DFT results

According to r2SCAN meta-GGA, Fe on Pb's site in PbZrO3 (Pbam) (on the 4g site with 4 O neighbours at a mean 2.50 Å) (remark: this charge state isn't settled) has a distance from the Fe atom to its nearest neighbour, O (charge -4) of 1.97 Å and a displacement of the Fe atom from the lattice site (charge -4) of 1.61 Å.